reconstructed clean β-Si3N4(0001), one impact of a neutral 25 eV He atom, normal impact, in-plane distance from the aim point 1.78 Å for N (depth 0.8 Å) and 0.46 Å for Si (depth 1.9 Å), sample at 0 K, depths referenced to the topmost host atom, negative outward
functional: r2SCAN molecular dynamics
remark: the pseudopotentials make the closest collision's repulsion too low; one trajectory, not a mean
gain in potential energy (at 0.4 fs): 0.03 eV
gain in potential energy (at 2.2 fs): 0.19 eV
gain in potential energy (at 4.1 fs): 0.91 eV
gain in potential energy (at 6 fs): 3.05 eV
gain in potential energy (at 8.4 fs): 15.00 eV
gain in potential energy (at 8.9 fs): 16.33 eV

tetragonal PbTiO3:N (N_O at a head-to-tail 90° DW, wall plane (101)), charge: -1, defect position (nonpolar parent cell): (0.5, 0, 0.5), domain-wall area per defect: 89 Å²
functional: PBEsol on r2SCAN+rVV10 geometries
remark: not checked against measurements; the periodic cell distorts the wall's potential step; uncorrected for its images' field, which can attract the wall
binding energy to the wall (positive if they attract): 0.048 eV
size of its energy difference between the two domains: 0.000 eV

bixbyite Y2O3, Fe dopant on an Y site (FeY), charge +1, spin 2, on the Y site with 6 O at a mean 2.28 Å, about Ci symmetry, nucleus: Y with 6 O at 2.23 to 2.33 Å, 4.01 Å from the atom with the most spin, mean of 2 alike
functional: PBEsol on HSE06 geometries
net spin on the atom (in its Voronoi cell): 0.004 electrons

ferroelectric orthorhombic HfO2, La dopant on a Hf site (LaHf), charge 0, spin 1/2, about C1 symmetry, nucleus: Hf with 7 O at 2.04 to 2.25 Å, 3.13 Å from the atom with the most spin
functional: DD-PBE0 on HSE06 geometries
remark: a lower, rearranged state exists; the electron may be partly the host's own
net spin on the atom (in its Voronoi cell): -0.005 electrons

extra Ni atom in amorphous sp²-bonded BN, Fermi level at the middle of the band gap
functional: HSE06 on r2SCAN geometries
remark: not checked against measurements; the glass is a bond-switching model
most stable charge state: 1 e

wurtzite Al0.75Y0.25N(0001) capacitor with Co(0001) electrodes under short-circuit boundary conditions, 8 cation planes thick, ordered alloy with zigzag chains of the rarer cation, hcp Co strained to fit the film, abrupt single-domain model, at the interface that the polarization points away from
functional: r2SCAN+rVV10
remark: not checked against measurements
areal density of contacts from the film's N to the electrode's Co: 21.5 per nm²
shortest length of contacts from the film's N to the electrode's Co: 2.07 Å
mean length of contacts from the film's N to the electrode's Co: 2.14 Å
areal density of contacts from the film's Al to the electrode's Co: 13.4 per nm²
shortest length of contacts from the film's Al to the electrode's Co: 2.58 Å
mean length of contacts from the film's Al to the electrode's Co: 2.67 Å

diamond cubic Si (Fd-3m), Au on Si's site next to S on Si's site, net spin 1 μB at charge 0 and 0 μB at charge -1
functional: DD-r2SCAN + one-dimensional multiphonon theory with HSE06 coupling
remark: such values missed their lab check badly, and real capture can be far faster
direct multiphonon capture cross-section at 300 K (electron capture at charge 0): 3.6e-15 cm²

single aluminum adatom on a bare MgO(100) surface
functional: rev-vdW-DF2
remark: the same calculation in r2SCAN+rVV10 missed its lab check on barriers
hopping diffusion barrier in the easiest direction: 0.379 eV

W(110) (clean surface), surface W atom (bonded to 10 W, and to Si and Cl of the adsorbate; 0.1 Å above the adsorbate-free surface's top heavy atom) beside reacted SiH3Cl (split into SiH3 (on W) and Cl (on W)), θ = 0.88 nm⁻²
functional: r2SCAN on r2SCAN+rVV10 geometries
remark: other products may be lower
Bader charge of W (ground state): 0.13 e
Bader charge of W (with the core hole, counting its charge): -0.48 e

Si–N bond rupture upon HF attack on the silicon nitride model compound Si(NH2)(OH)2-N(SiH3)2 in aqueous media, 3 added explicit waters, c(etchant) = 1 mol/L, along the associative path
functional: LC-ωPBE-D3(BJ)/SMD//B3LYP-D4
remark: this method missed its lab check; in ωB97M-V/SMD it lies below a neighboring minimum, so is no barrier from that side
Gibbs energy of the third transition state relative to the separated reactants (H transfer, 25 °C): 33.9 kJ/mol

aqueous [AsO(C2H3O2)(OH)]⁻, trigonal pyramidal, singlet, ligand bound by 1 carboxyl O; ligand, in any protonation state: acetate
functional: ωB97M-V/SMD//B3LYP-D4 with 12 explicit outer waters
total intrinsic atomic orbital charge on the outer waters: -0.37 e

wurtzite ZnO (P63mc), Ag on Zn's site next to Na on Zn's site, charge -1, spin 1/2, about Cs symmetry, nucleus: Zn with 4 O at 1.92 to 1.98 Å, 3.11 Å from the atom with the most spin, mean of 2 alike
functional: HSE06
remark: sensitive to the k-mesh; the isotropic part lacks core polarization
principal ⁶⁷Zn hyperfine value (smallest in size): -1.78 MHz
principal ⁶⁷Zn hyperfine value (middle in size): -2.00 MHz
principal ⁶⁷Zn hyperfine value (largest in size): -3.24 MHz

diamond-cubic Ge (Fd-3m, No. 227), C at an interstitial site (C(i)), at the measured lattice, charge +1, spin 1/2, about C2v symmetry, nucleus: C with 3 Ge at 1.86 to 1.95 Å, part of the defect and with the most spin
functional: HSE06
isotropic ¹³C hyperfine coupling a: 91.0 MHz
axial ¹³C hyperfine coupling b (A∥ = a + 2b): 58.4 MHz
net spin on the atom (in its Voronoi cell): 0.671 electrons
net s spin on the atom (in its PAW sphere): 0.024 electrons
net p spin on the atom (in its PAW sphere): 0.334 electrons

Al(CH3CH(CH2)CH3)3 adsorbed on Al-terminated RuAl(100) precovered with 13.6 O per nm², slab area 1.61 × 10⁻¹⁴ cm² per cell
functional: RPBE//rev-vdW-DF2
remark: the same calculation in rev-vdW-DF2 missed its lab check on clean surfaces; the surface itself rearranges; the layer rearranges into a lower form than its reference; an adsorbed state may be short-lived; the search may have missed a lower arrangement of the layer; may include a further rebuilding of the surface; the clean surface was searched harder than the layer; it binds differently on the clean surface
change in adsorption energy from the clean surface (positive if weaker): 0.07 eV

H interstitial near the amorphous HfO2/amorphous SiO2 interface, 1.8 Å inside a-HfO2 from interface 1, coordinated by 1 O (q = +1) or 2 Hf (q = -1)
functional: HSE06
remark: one site in one model; the H stays a proton, with its electrons on the stack's own atoms; not converged with the cell's size; its depth differs with its charge; this method missed its lab check
effective correlation energy U (charge 0): -1.96 eV

reactant complex (RC) for the abstraction Al(C2H5)3(g) + Cl(g) → Al(C2H4)(C2H5)2(g) + HCl(g), spin multiplicity 2
functional: PW6B95-D3(BJ)//ωB97X-D3(BJ)
remark: not checked against measurements
enthalpy at 298 K relative to the separated reactants: -248.3 kJ/mol

amorphous indium gallium zinc oxide with an atomic ratio of In:Ga:Zn = 1:2:1, O atom (bonded to 2 Ga and 1 Zn; 3.13 Å from the defect) at an O vacancy holding two H (charge +2; as one H on metal and a hydroxyl; the missing O was bonded to 2 In, 1 Ga and 1 Zn; nearest metals Zn at 2.0 Å, In at 2.2 Å, In at 2.3 Å, Ga at 2.5 Å and In at 3.4 Å)
functional: LAK on r2SCAN geometries
remark: such values missed their lab check; a learned potential made the glass
quadrupole coupling C_Q of ¹⁷O: 4.33 MHz

bond-breaking step AlH(CH3)* → AlH* + CH3* on the Al/Cu-terminated (101) slab of θ-CuAl2
functional: rev-vdW-DF2
Al-C distance in the transition state (breaking bond): 2.43 Å
magnitude of the transition state's imaginary frequency (rigid slab): 93 cm-1
net Bader charge on the adsorbate in the transition state: -0.04 e
zero-point correction to the forward barrier: -0.03 eV

hexagonal La2O3 (P-3m1, No. 164), Al-vacancy pair (AlLa–VO), charge -1, spin 1/2, on the O site with 4 La at a mean 2.39 Å, about Cs symmetry, nucleus: La with 6 O at 2.38 to 2.84 Å, with the most spin, mean of 2 alike
functional: r2SCAN on HSE06 geometries
net spin on the atom (in its Voronoi cell): 0.172 electrons

cubic Ir (Fm-3m, No. 225), randomly distributed substitutional Ag on Ir sites, defect-to-lattice-site ratio 2.9:100
functional: PBEsol
typical distance from Ag to the nearest Ag: 4.51 Å
typical distance from Ag to the nearest Ir: 2.74 Å
typical distance from Ir to the nearest Ir: 2.69 Å

(10-10) surface of AlN with one NH2 group bonded to each outermost aluminum and one hydrogen atom to each outermost nitrogen, band of the antisymmetric Al-N stretch of NH bonded to three Al (2 modes per cell) at the reacting site after the step N-H* + N-Hf(NH2)3* → (N)2Hf(NH2)2* + NH3 (earlier: HfCl4 binds at N-H and loses Cl as HCl, then NH3 replaces the grafted group's Cl with NH2, releasing HCl (three times)), computational cell 0.9 nm² in area
functional: r2SCAN+rVV10
remark: the product may have lower forms; less sure, as it couples to atoms that were held
harmonic wavenumber (intensity-weighted mean): 685 cm-1

the aqueous cleavage of the Si-H bond of SiH(NH2)2-H (a cluster model of hydrogen-rich nitride or polysilazane) by HF2⁻, 3 further explicit waters, etchant at 1 mol/L, a second alternative to the lowest path found, associative path
functional: ωB97M-V/SMD//B3LYP-D4
remark: this method missed its lab check
Gibbs energy barrier at 25 °C (largest rise from the reactants or any minimum reached first): 106.3 kJ/mol

α-Al2O3 (R-3c), C on Al's site next to Ca on Al's site, charge 0, atom: C with 3 O at 1.25 to 1.33 Å and 1 Ca at 2.99 Å, part of the defect
functional: r2SCAN
Bader charge of C (ground state): 2.33 e

Ni(Me-amd)2 adsorbed on Ni/Si-terminated NiSi(111) precovered with 2.6 N(CH3)2 per nm², 1.54 nm² cell, Me-amd: N,N'-dimethylacetamidinate
functional: optB88-vdW//rev-vdW-DF2
remark: the same calculation in rev-vdW-DF2 missed its lab check on clean surfaces; the surface itself rearranges; a bond is so stretched that an adsorbate may be little more than its pieces; the layer rearranges into a higher form than its reference, and a lower one may exist
adsorption energy (negative if bound): -3.26 eV
change in adsorption energy from the clean surface (positive if weaker): 1.70 eV

tetragonal TiAl3 intermetallic (I4/mmm, No. 139), vacancy-mediated migration of vanadium, solute V substituted for Al plus an Al vacancy as the starting pair, whose minimum-energy configuration has V on the Ti site, rich conditions bounded by the pure elements or by vacancies forming spontaneously, ignoring competing phases
functional: PBEsol on r2SCAN geometries
remark: the same calculation in r2SCAN missed its lab check; a lower, disordered structure isn't counted; an upper bound; diffusion in real samples may be far faster
activation energy of diffusion with equilibrium vacancies (Ti-rich): 2.95 eV
activation energy of diffusion with equilibrium vacancies (Al-rich): 3.49 eV

amorphous indium gallium zinc oxide with an atomic ratio of In:Ga:Zn = 3:1:1, O atom (bonded to 2 In and 1 Ga at 1.93 to 2.19 Å), undefected host, quenched structure no. 7
functional: LAK on r2SCAN geometries
remark: such values missed their lab check; a learned potential made the glass
quadrupole coupling C_Q of ¹⁷O: 4.10 MHz

reaction H2* → 2 H* on Ru(0001) precovered with 0.6 cymene per nm², 1.59 nm² cell, cymene: p-cymene
functional: r2SCAN+rVV10//rev-vdW-DF2
remark: the same calculation in rev-vdW-DF2 missed its lab check on clean surfaces' barriers; any barrier to entering the layer is left out; the top lies below the separated reactants or products
energy of the transition state relative to the gas-phase reactant: -0.65 eV

(101) surface of α-cristobalite SiO2 with 4.9 Q³ silanols per nm², reaction O-AlH2(NEtMe2)* + H2O → O-AlH(OH)(NEtMe2)* + H2 (co-reactant's ligand exchange; following O-H* + AlH3(NEtMe2) → O-AlH2(NEtMe2)* + H2; the grafted Al is bonded to one O of the surface), simulation box cross-sectional area: 1.63 nm2
functional: transition-state theory on rev-vdW-DF2//r2SCAN+rVV10
remark: r2SCAN+rVV10 missed its lab check on barriers
log10 of the rate constant of crossing the barrier in s⁻¹ (from the adsorbed state, 300 °C): 7.9
log10 of the rate constant of crossing the barrier in s⁻¹ (from the adsorbed state, 400 °C): 8.5

Ca4Ti3O10 (Ruddlesden-Popper), (001) layer biaxially strained by 0%, P21/c space group
functional: r2SCAN+rVV10
remark: not checked against measurements; the Ruddlesden-Popper cell can't hold tilts that may lower it
share of O in the valence band edge: 0.96
share of Ti in the conduction band edge: 0.95

intermediate in the gas-phase formation of CuCl and BCl2I from CuI and BCl3 via ligand exchange, on the singlet surface, new bonds made with the old ones still present
functional: ωB97X-D3(BJ)
B-I distance (bond that the reaction forms): 2.38 Å
B-I Mayer bond order (bond that the reaction forms): 0.75

TiAlN2 (I41/amd), Ar trapped at a vacancy of Ti
functional: r2SCAN+rVV10 on rescaled r2SCAN geometries
remark: not checked against measurements; the small cell strains the interstitial, raising its energy; the lone vacancy reconstructs, with one Al atom moved from its own site to a site of Ti
log10 of the vacancies per host atom needed to trap half of the Ar (100 °C): -75.2
log10 of the vacancies per host atom needed to trap half of the Ar (400 °C): -41.6
log10 of the vacancies per host atom needed to trap half of the Ar (800 °C): -26.1

amorphous indium-zinc oxide (1:2 In:Zn), O atom (bonded to 1 In and 3 Zn; to 2 In and 2 Zn without the defect; 2.90 Å from the defect) at interstitial H (charge -1; as a hydroxyl; nearest metals Zn at 2.2 Å, Zn at 2.2 Å, Zn at 2.6 Å, In at 2.7 Å and In at 2.9 Å)
functional: LAK on r2SCAN geometries
remark: such values missed their lab check; a learned potential made the glass; it may ionize in a larger cell; metals trap two of the electrons, and in HSE06 such forms are almost never as stable as charge +1
quadrupole coupling C_Q of ¹⁷O: 1.54 MHz